Calculated properties

1. hydrolytic cleavage of the germanium–oxygen bond of the GeO2 model compound Ge(OH)3-OGe(OH)3 by H3O⁺ in aqueous acid, A-type (associative) path, +1 explicit H2O, 1 M etchant: ωB97M-V/C-PCM//B3LYP-D4 (remark: this method missed its lab check; with so few waters the separated reactants lie too high, so the etchant seems too reactive) Gibbs energy of the reactant complex relative to the separated reactants (25 °C) 30.3 kJ/mol, Gibbs energy of the first transition state relative to the separated reactants (Ge-O forms, 25 °C) 24.8 kJ/mol, Gibbs energy of the first intermediate relative to the separated reactants (adduct, 25 °C) 25.0 kJ/mol, Gibbs energy of the second transition state relative to the separated reactants (H transfer, 25 °C) 42.4 kJ/mol, Gibbs energy of the second intermediate relative to the separated reactants (adduct, 25 °C) 34.6 kJ/mol, Gibbs energy of the third transition state relative to the separated reactants (Ge-O breaks and H transfer, 25 °C) 49.1 kJ/mol
2. reaction of HF with Cd(OH)(H2O)2–SeH (model compound for CdSe) that cleaves the Cd–Se linkage in aqueous solution, 3 extra explicit H2O, [etchant] = 1 M, incoming ligand coordinates to the metal first: ωB97M-V/C-PCM//B3LYP-D4 (remark: this method missed its lab check; includes the metal's uptake of water; the metal may hold too few waters) Gibbs energy of the reactant complex relative to the separated reactants (25 °C) -54.9 kJ/mol, Gibbs energy of the first transition state relative to the separated reactants (Cd-F forms, 25 °C) -39.2 kJ/mol, Gibbs energy of the intermediate relative to the separated reactants (with the bond whole and a new group other than water on the metal, 25 °C) -50.3 kJ/mol, Gibbs energy of the second transition state relative to the separated reactants (Cd-O forms and Cd-Se breaks, 25 °C) 9.4 kJ/mol, Gibbs energy of the product complex relative to the separated reactants (25 °C) 2.7 kJ/mol
3. the aqueous cleavage of the Al-N bond of Al(OH)2(H2O)-NHAl(OH)2(H2O) (a cluster model of AlN) by acetic acid, 3 further explicit waters, etchant at 1 mol/L, a path on which the metal first binds the new group: PBE0-D3(BJ)/SMD//B3LYP-D4 (remark: this method missed its lab check; includes the metal's uptake of water; the metal may hold too few waters; forms with a further bridge, which can be much lower, were left out) Gibbs energy of the reactant complex relative to the separated reactants (25 °C) -14.1 kJ/mol, Gibbs energy of the first transition state relative to the separated reactants (Al-O forms and H transfer, 25 °C) -0.7 kJ/mol, Gibbs energy of the product complex relative to the separated reactants (25 °C) -66.8 kJ/mol
4. HF2⁻-mediated Sn–O bond scission in the SnO2 model cluster SnF3-OSn(OH)3 in water, 3 extra explicit H2O, [etchant] = 1 M, incoming ligand coordinates to the metal first: ωB97M-V/SMD//B3LYP-D4 (remark: this method missed its lab check; includes the metal's uptake of water; the metal may hold too few waters; forms with a further bridge, which can be much lower, were left out) Gibbs energy of the reactant complex relative to the separated reactants (25 °C) -166.0 kJ/mol, Gibbs energy of the first transition state relative to the separated reactants (Sn-F forms and H transfer, 25 °C) -120.0 kJ/mol, Gibbs energy of the first intermediate relative to the separated reactants (with the bond whole and a new group other than water on the metal, 25 °C) -205.2 kJ/mol, Gibbs energy of the second transition state relative to the separated reactants (Sn-F forms, Sn-O breaks and H transfer, 25 °C) -135.0 kJ/mol, Gibbs energy of the second intermediate relative to the separated reactants (with the bond whole and a new group other than water on the metal, 25 °C) -225.8 kJ/mol, Gibbs energy of the third transition state relative to the separated reactants (Sn-O breaks, 25 °C) -144.2 kJ/mol
5. SiGe cluster model GeH(SiH3)2-H undergoing Ge-H oxidation by aqueous HO2⁻, 3 additional explicit water molecules, 1 M etchant, single-step oxidation: ωB97M-V/C-PCM//B3LYP-D4 (remark: this method missed its lab check) Gibbs energy of the reactant complex relative to the separated reactants (25 °C) 30.3 kJ/mol, Gibbs energy of the product complex relative to the separated reactants (25 °C) -328.5 kJ/mol
6. wet chemical oxidation of the Si-Si bond of SiH2(SiH3)-SiH3 (Si cluster model) with aqueous H2O2, extra explicit H2O: 6, etchant: 1 mol/L, reaction type: multistep oxidation: PBE0-D3(BJ)/SMD//B3LYP-D4 (remark: this method missed its lab check) Gibbs energy of the reactant complex relative to the separated reactants (25 °C) 28.1 kJ/mol, Gibbs energy of the first transition state relative to the separated reactants (Si-O forms, 25 °C) 87.1 kJ/mol, Gibbs energy of the intermediate relative to the separated reactants (with the bond whole, 25 °C) 85.4 kJ/mol, Gibbs energy of the second transition state relative to the separated reactants (Si-O forms, Si-Si breaks, O-O breaks and H transfer, 25 °C) 107.2 kJ/mol, Gibbs energy of the product complex relative to the separated reactants (25 °C) -434.1 kJ/mol
7. wet-etch step cleaving the Si-H bond of SiH2(GeH3)-H (SiGe cluster model) with HF2⁻ and NH4⁺ in water, reactants plus 3 explicit H2O, preformed etchant complex conc. 1 M, associative mechanism: r2SCAN-D4/SMD//B3LYP-D4 (remark: this method missed its lab check) Gibbs energy of the reactant complex relative to the separated reactants (25 °C) 28.3 kJ/mol, Gibbs energy of the first transition state relative to the separated reactants (Si-F forms and 2 H transfers, 25 °C) 70.0 kJ/mol, Gibbs energy of the intermediate relative to the separated reactants (adduct, 25 °C) 57.4 kJ/mol, Gibbs energy of the second transition state relative to the separated reactants (Si-H breaks and H transfer, 25 °C) 67.5 kJ/mol, Gibbs energy of the product complex relative to the separated reactants (25 °C) -50.7 kJ/mol
8. the aqueous oxidation of the Si-Si bond of SiH2-Si on an edge of a ten-atom cage cut from silicon and capped with H, as on a (100) face (a cluster model of silicon) by H2SO5, 3 further explicit waters, etchant at 1 mol/L, its parts already together, one-step oxidation: PBE0-D3(BJ)/SMD//B3LYP-D4 (remark: this method missed its lab check) Gibbs energy of the reactant complex relative to the separated reactants (25 °C) 31.5 kJ/mol, Gibbs energy of the transition state relative to the separated reactants (2 Si-O bonds form, Si-Si breaks, O-O breaks and 2 H transfers, 25 °C) 125.8 kJ/mol, Gibbs energy of the product complex relative to the separated reactants (25 °C) -416.8 kJ/mol
9. aqueous H3PO4 etching of the Hf–O bond of Hf(OH)3-OY(OH)2(H2O) (cluster model of doped/mixed HfO2), 3 extra explicit H2O, [etchant] = 1 M, incoming ligand coordinates to the metal first: r2SCAN-D4/SMD//B3LYP-D4 (remark: this method missed its lab check; includes the metal's uptake of water; the metal may hold too few waters; forms with a further bridge, which can be much lower, were left out) Gibbs energy of the reactant complex relative to the separated reactants (25 °C) -151.3 kJ/mol, Gibbs energy of the first transition state relative to the separated reactants (Hf-O forms, 25 °C) -126.0 kJ/mol, Gibbs energy of the first intermediate relative to the separated reactants (with the bond whole and a new group other than water on the metal, 25 °C) -182.0 kJ/mol, Gibbs energy of the second intermediate relative to the separated reactants (with the bond whole and a new group other than water on the metal, 25 °C) -160.3 kJ/mol, Gibbs energy of the third transition state relative to the separated reactants (Hf-O breaks, 25 °C) -146.9 kJ/mol, Gibbs energy of the product complex relative to the separated reactants (25 °C) -157.2 kJ/mol
10. HF2⁻-mediated Ge–O bond scission in the GeO2 model cluster Ge(OH)3-OGe(OH)3 in water, no explicit water beyond the model, etchant concentration 1 mol·L⁻¹, associative mechanism: LC-ωPBE-D3(BJ)/SMD//B3LYP-D4 (remark: this method missed its lab check; with so few waters the separated reactants lie too high, so the etchant seems too reactive) Gibbs energy of the reactant complex relative to the separated reactants (25 °C) -11.2 kJ/mol, Gibbs energy of the first transition state relative to the separated reactants (Ge-F forms, 25 °C) 5.7 kJ/mol, Gibbs energy of the intermediate relative to the separated reactants (adduct, 25 °C) -4.8 kJ/mol, Gibbs energy of the product complex relative to the separated reactants (25 °C) -28.5 kJ/mol
11. SiH3-SiH3 + H2O in water, Si-Si bond cleavage (cluster model of silicon), 1 further explicit water, in pure water, direct path with no adduct: LC-ωPBE-D3(BJ)/SMD//B3LYP-D4 (remark: this method missed its lab check) Gibbs energy of the reactant complex relative to the separated reactants (25 °C) 19.8 kJ/mol, Gibbs energy of the transition state relative to the separated reactants (Si-O forms, Si-Si breaks and H transfer, 25 °C) 169.0 kJ/mol, Gibbs energy of the product complex relative to the separated reactants (25 °C) -46.2 kJ/mol
12. the aqueous cleavage of the Ge-Si bond of GeH2(SiH3)-SiH3 (a cluster model of SiGe) by water, no further explicit waters, etchant at 1 mol/L, direct path with no adduct: ωB97M-V/SMD//B3LYP-D4 (remark: this method missed its lab check) Gibbs energy of the reactant complex relative to the separated reactants (25 °C) 10.2 kJ/mol, Gibbs energy of the transition state relative to the separated reactants (Ge-O forms, Ge-Si breaks and H transfer, 25 °C) 214.6 kJ/mol, Gibbs energy of the product complex relative to the separated reactants (25 °C) 20.5 kJ/mol
13. aqueous cleavage of the Si-O bond of SiH(CH3)2-OSiH3 (a cluster model of a silylated oxide or low-k film) by acid hydrolysis with H3O⁺, with 3 extra explicit water molecules and 1 M etchant, via an associative route: DLPNO-CCSD(T)/CBS//B3LYP-D4 plus ωB97M-V/SMD solvation (remark: this method missed its lab check; probably too high, as the hydronium must stay beside the bond) Gibbs energy of the reactant complex relative to the separated reactants (25 °C) 44.5 kJ/mol, Gibbs energy of the intermediate relative to the separated reactants (adduct, 25 °C) 90.3 kJ/mol, Gibbs energy of the product complex relative to the separated reactants (25 °C) 55.2 kJ/mol
14. the aqueous cleavage of the In-N bond of InCl2(H2O)-NHIn(OH)2(H2O) (a cluster model of InN) by water, 3 further explicit waters, in pure water, hydrolysis: LC-ωPBE-D3(BJ)/SMD//B3LYP-D4 (remark: this method missed its lab check; includes the metal's uptake of water; the metal may hold too few waters; forms with a further bridge, which can be much lower, were left out) Gibbs energy of the reactant complex relative to the separated reactants (25 °C) -20.9 kJ/mol, Gibbs energy of the transition state relative to the separated reactants (In-N breaks and 2 H transfers, 25 °C) 44.0 kJ/mol, Gibbs energy of the product complex relative to the separated reactants (25 °C) -41.9 kJ/mol
15. acid hydrolysis of the Si–O bond in the low-k organosilicate cluster model Si(CH3)(OH)2-OSiH3 by aqueous H3O⁺, with 4 extra explicit water molecules and 1 M etchant, via an associative route: LC-ωPBE-D3(BJ)/SMD//B3LYP-D4 (remark: this method missed its lab check; probably too high, as the hydronium must stay beside the bond) Gibbs energy of the reactant complex relative to the separated reactants (25 °C) 23.6 kJ/mol, Gibbs energy of the intermediate relative to the separated reactants (adduct, 25 °C) 81.6 kJ/mol, Gibbs energy of the second transition state relative to the separated reactants (Si-O breaks and H transfer, 25 °C) 83.3 kJ/mol, Gibbs energy of the product complex relative to the separated reactants (25 °C) 44.8 kJ/mol
16. HF2⁻-mediated Ta–O bond scission in the Ta2O5 model cluster TaO(OH)2-OTaO(OH)2 in water, 6 extra explicit H2O, [etchant] = 1 M, incoming ligand coordinates to the metal first: LC-ωPBE-D3(BJ)/SMD//B3LYP-D4 (remark: this method missed its lab check; includes the metal's uptake of water; the metal may hold too few waters; forms with a further bridge, which can be much lower, were left out) Gibbs energy of the reactant complex relative to the separated reactants (25 °C) -121.1 kJ/mol, Gibbs energy of the first transition state relative to the separated reactants (Ta-F forms, 25 °C) -75.7 kJ/mol, Gibbs energy of the first intermediate relative to the separated reactants (with the bond whole and a new group other than water on the metal, 25 °C) -137.7 kJ/mol, Gibbs energy of the second transition state relative to the separated reactants (Ta-F forms and 2 H transfers, 25 °C) -98.5 kJ/mol, Gibbs energy of the second intermediate relative to the separated reactants (with the bond whole and a new group other than water on the metal, 25 °C) -173.4 kJ/mol, Gibbs energy of the third transition state relative to the separated reactants (H transfer, 25 °C) -133.1 kJ/mol
17. the aqueous cleavage of the Si-N bond of Si(NHSiH3)(NH2)2-NHSiH3 (a cluster model of silicon nitride) by two HF, 3 further explicit waters, etchant at 1 mol/L, its parts already together, associative path: ωB97M-V/SMD//B3LYP-D4 (remark: this method missed its lab check) Gibbs energy of the reactant complex relative to the separated reactants (25 °C) -11.0 kJ/mol, Gibbs energy of the first transition state relative to the separated reactants (Si-F forms and H transfer, 25 °C) 5.5 kJ/mol, Gibbs energy of the first intermediate relative to the separated reactants (adduct, 25 °C) -50.3 kJ/mol, Gibbs energy of the second transition state relative to the separated reactants (2 H transfers, 25 °C) -43.3 kJ/mol, Gibbs energy of the second intermediate relative to the separated reactants (adduct, 25 °C) -75.0 kJ/mol, Gibbs energy of the third transition state relative to the separated reactants (Si-F forms, 25 °C) -45.7 kJ/mol
18. the aqueous cleavage of the Si-N bond of SiF3-NHSiH3 (a cluster model of silicon nitride) by OH⁻, 1 further explicit water, etchant at 1 mol/L, associative path: DLPNO-CCSD(T)/CBS//B3LYP-D4 plus ωB97M-V/SMD solvation (remark: this method missed its lab check; with so few waters the separated reactants lie too high, so the etchant seems too reactive) Gibbs energy of the reactant complex relative to the separated reactants (25 °C) -28.2 kJ/mol, Gibbs energy of the first transition state relative to the separated reactants (Si-O forms and 2 H transfers, 25 °C) 19.7 kJ/mol, Gibbs energy of the intermediate relative to the separated reactants (adduct, 25 °C) -102.0 kJ/mol, Gibbs energy of the second transition state relative to the separated reactants (Si-N breaks and 2 H transfers, 25 °C) -26.0 kJ/mol, Gibbs energy of the product complex relative to the separated reactants (25 °C) -117.2 kJ/mol
19. Si-N bond breaking by H2O (NH3-assisted, aqueous, Si3N4 cluster model Si(OH)2F-NHSiH3), with 3 extra explicit water molecules and 1 M etchant, via an associative route: LC-ωPBE-D3(BJ)/SMD//B3LYP-D4 (remark: this method missed its lab check) Gibbs energy of the reactant complex relative to the separated reactants (25 °C) 5.3 kJ/mol, Gibbs energy of the first transition state relative to the separated reactants (Si-O forms and H transfer, 25 °C) 40.9 kJ/mol, Gibbs energy of the first intermediate relative to the separated reactants (adduct, 25 °C) 10.0 kJ/mol, Gibbs energy of the second transition state relative to the separated reactants (H transfer, 25 °C) 19.8 kJ/mol, Gibbs energy of the second intermediate relative to the separated reactants (adduct, 25 °C) 5.3 kJ/mol, Gibbs energy of the third transition state relative to the separated reactants (Si-N breaks, 25 °C) 15.0 kJ/mol
20. Ti-O bond breaking by F⁻(aq) in TiO2 modeled as a Ti(OH)3-OTi(OH)3 cluster, 6 extra explicit H2O, [etchant] = 1 M, incoming ligand coordinates to the metal first: LC-ωPBE-D3(BJ)/SMD//B3LYP-D4 (remark: this method missed its lab check; includes the metal's uptake of water; the metal may hold too few waters; forms with a further bridge, which can be much lower, were left out) Gibbs energy of the reactant complex relative to the separated reactants (25 °C) -0.6 kJ/mol, Gibbs energy of the first transition state relative to the separated reactants (Ti-F forms, 25 °C) 9.4 kJ/mol, Gibbs energy of the intermediate relative to the separated reactants (with the bond whole and a new group other than water on the metal, 25 °C) -27.1 kJ/mol, Gibbs energy of the second transition state relative to the separated reactants (Ti-O breaks, 25 °C) 11.2 kJ/mol, Gibbs energy of the product complex relative to the separated reactants (25 °C) 3.7 kJ/mol
21. the aqueous cleavage of the Sc-O bond of Sc(OH)F(H2O)-OSc(OH)2(H2O) (a cluster model of Sc2O3) by H3PO4, 3 further explicit waters, etchant at 1 mol/L, a path on which the metal first binds the new group: r2SCAN-D4/SMD//B3LYP-D4 (remark: this method missed its lab check; includes the metal's uptake of water; the metal may hold too few waters; forms with a further bridge, which can be much lower, were left out) Gibbs energy of the reactant complex relative to the separated reactants (25 °C) -125.5 kJ/mol, Gibbs energy of the first transition state relative to the separated reactants (Sc-O forms, 25 °C) -115.0 kJ/mol, Gibbs energy of the first intermediate relative to the separated reactants (with the bond whole and a new group other than water on the metal, 25 °C) -154.6 kJ/mol, Gibbs energy of the second transition state relative to the separated reactants (Sc-O forms, 25 °C) -132.0 kJ/mol, Gibbs energy of the second intermediate relative to the separated reactants (with the bond whole and a new group other than water on the metal, 25 °C) -155.2 kJ/mol
22. aqueous oxidation of the Ge-Si bond of Ge(OH)2-Si on an edge of a ten-atom cage cut from silicon and capped with H, as on a (100) face, with Si elsewhere (a cluster model of SiGe) by H2O2, extra explicit H2O: 3, etchant: 1 mol/L, reaction type: multistep oxidation: r2SCAN-D4/SMD//B3LYP-D4 (remark: this method missed its lab check) Gibbs energy of the reactant complex relative to the separated reactants (25 °C) 7.9 kJ/mol, Gibbs energy of the first transition state relative to the separated reactants (Si-O forms and 2 H transfers, 25 °C) 61.6 kJ/mol, Gibbs energy of the first intermediate relative to the separated reactants (with the bond whole, 25 °C) 48.0 kJ/mol, Gibbs energy of the second intermediate relative to the separated reactants (with the bond broken and nothing in its place, 25 °C) 51.0 kJ/mol, Gibbs energy of the third transition state relative to the separated reactants (Ge-O forms, O-O breaks and 2 H transfers, 25 °C) 48.8 kJ/mol, Gibbs energy of the product complex relative to the separated reactants (25 °C) -415.3 kJ/mol
23. Hf–O bond cleavage by F⁻ in the hafnium silicate cluster model Hf(OH)3-OSi(OH)3 in aqueous solution, 3 extra explicit H2O, [etchant] = 1 M, incoming ligand coordinates to the metal first: r2SCAN-D4/SMD//B3LYP-D4 (remark: this method missed its lab check; includes the metal's uptake of water; the metal may hold too few waters; forms with a further bridge, which can be much lower, were left out) Gibbs energy of the reactant complex relative to the separated reactants (25 °C) -58.7 kJ/mol, Gibbs energy of the first transition state relative to the separated reactants (Hf-F forms, 25 °C) -21.9 kJ/mol
24. aqueous cleavage of the Si-O bond of Si(OH)2-O in the ring Si(OH)2O(SiH2O) (a cluster model of strained SiO2) by HF2⁻ with NH4⁺, reactants plus 3 explicit H2O, preformed etchant complex conc. 1 M, associative mechanism: r2SCAN-D4/SMD//B3LYP-D4 (remark: this method missed its lab check) Gibbs energy of the reactant complex relative to the separated reactants (25 °C) 4.2 kJ/mol, Gibbs energy of the first transition state relative to the separated reactants (Si-F forms and H transfer, 25 °C) 17.2 kJ/mol, Gibbs energy of the intermediate relative to the separated reactants (adduct, 25 °C) -30.9 kJ/mol, Gibbs energy of the second transition state relative to the separated reactants (Si-O breaks and H transfer, 25 °C) -33.4 kJ/mol, Gibbs energy of the product complex relative to the separated reactants (25 °C) -107.7 kJ/mol
25. the aqueous oxidation of the Si-C bond of Si(OSiH3)(OH)2-CH3 (a cluster model of a low-k organosilicate) by H2O2, 3 further explicit waters, etchant at 1 mol/L, multistep oxidation: ωB97M-V/C-PCM//B3LYP-D4 (remark: this method missed its lab check) Gibbs energy of the reactant complex relative to the separated reactants (25 °C) 20.3 kJ/mol, Gibbs energy of the intermediate relative to the separated reactants (adduct, 25 °C) 101.0 kJ/mol, Gibbs energy of the product complex relative to the separated reactants (25 °C) -324.5 kJ/mol
26. the aqueous cleavage of the Cd-Te bond of Cd(OH)(H2O)2-TeH (a cluster model of CdTe) by OH⁻, 3 further explicit waters, etchant at 1 mol/L, hydrolysis: ωB97M-V/C-PCM//B3LYP-D4 (remark: this method missed its lab check; a structure keeps a stray imaginary mode; includes the metal's uptake of water; the metal may hold too few waters) Gibbs energy of the reactant complex relative to the separated reactants (25 °C) -45.6 kJ/mol, Gibbs energy of the transition state relative to the separated reactants (Cd-Te breaks, 25 °C) 23.1 kJ/mol, Gibbs energy of the product complex relative to the separated reactants (25 °C) 18.9 kJ/mol
27. aqueous-phase Ge–O bond scission by HF + H3O⁺ in the SiGe model cluster GeH(SiH3)2-OH, reactants plus 3 explicit H2O, preformed etchant complex conc. 1 M, associative mechanism: ωB97M-V/C-PCM//B3LYP-D4 (remark: this method missed its lab check; a structure keeps a stray imaginary mode) Gibbs energy of the reactant complex relative to the separated reactants (25 °C) 3.5 kJ/mol
28. hydrolytic cleavage of the germanium–oxygen bond of the SiGe model compound GeH(SiH3)2-OH by H2O in an aqueous medium, neat H₂O, associative path, 3 added explicit H₂O: ωB97M-V/C-PCM//B3LYP-D4 (remark: this method missed its lab check) Gibbs energy of the reactant complex relative to the separated reactants (25 °C) 16.3 kJ/mol, Gibbs energy of the intermediate relative to the separated reactants (adduct, 25 °C) 107.5 kJ/mol, Gibbs energy of the product complex relative to the separated reactants (25 °C) 17.4 kJ/mol
29. the aqueous cleavage of the B-N bond of B(NH2)(OH)-NHB(NH2)2 (a cluster model of boron nitride) by water, 3 further explicit waters, in pure water, associative path: LC-ωPBE-D3(BJ)/SMD//B3LYP-D4 (remark: this method missed its lab check) Gibbs energy of the reactant complex relative to the separated reactants (25 °C) 18.5 kJ/mol, Gibbs energy of the first intermediate relative to the separated reactants (adduct, 25 °C) 75.2 kJ/mol, Gibbs energy of the second transition state relative to the separated reactants (3 H transfers, 25 °C) 77.9 kJ/mol, Gibbs energy of the second intermediate relative to the separated reactants (adduct, 25 °C) 3.9 kJ/mol, Gibbs energy of the third intermediate relative to the separated reactants (adduct, 25 °C) 23.8 kJ/mol, Gibbs energy of the fourth transition state relative to the separated reactants (H transfer, 25 °C) 24.4 kJ/mol
30. OH⁻-driven cleavage of the Si-O linkage of Si(OH)2F-OH in water, with 3 extra explicit water molecules and 1 M etchant, via an associative route: PBE0-D3(BJ)/SMD//B3LYP-D4 (remark: this method missed its lab check) Gibbs energy of the reactant complex relative to the separated reactants (25 °C) -27.9 kJ/mol, Gibbs energy of the first transition state relative to the separated reactants (Si-O forms, 25 °C) 24.5 kJ/mol, Gibbs energy of the intermediate relative to the separated reactants (adduct, 25 °C) -14.3 kJ/mol, Gibbs energy of the second transition state relative to the separated reactants (Si-O breaks and 2 H transfers, 25 °C) 24.6 kJ/mol, Gibbs energy of the product complex relative to the separated reactants (25 °C) -28.1 kJ/mol
31. aqueous cleavage of the Si-Ge bond of Si(OH)-Ge at a corner of a ten-atom cage cut from silicon and capped with H, as on a (111) face, with Si elsewhere (a cluster model of SiGe) by HF, with 3 extra explicit water molecules and 1 M etchant, via an associative route: ωB97M-V/C-PCM//B3LYP-D4 (remark: this method missed its lab check) Gibbs energy of the reactant complex relative to the separated reactants (25 °C) 22.2 kJ/mol, Gibbs energy of the first transition state relative to the separated reactants (Si-F forms and 2 H transfers, 25 °C) 70.6 kJ/mol, Gibbs energy of the first intermediate relative to the separated reactants (adduct, 25 °C) 60.9 kJ/mol, Gibbs energy of the second intermediate relative to the separated reactants (with the bond broken and a new group on the center, 25 °C) 67.8 kJ/mol, Gibbs energy of the product complex relative to the separated reactants (25 °C) -46.1 kJ/mol
32. hydrolytic cleavage of the silicon–oxygen bond of the SiGe model compound SiH2(GeH3)-OH by H2O in an aqueous medium, neat H₂O, associative path, 3 added explicit H₂O: ωB97M-V/C-PCM//B3LYP-D4 (remark: this method missed its lab check) Gibbs energy of the reactant complex relative to the separated reactants (25 °C) 18.5 kJ/mol, Gibbs energy of the intermediate relative to the separated reactants (adduct, 25 °C) 97.3 kJ/mol, Gibbs energy of the product complex relative to the separated reactants (25 °C) 17.4 kJ/mol